{"compound": "δ-HAlO2", "space_group": "No. 31", "method": "DFT (PBEsol)", "ε(0)": 10.9}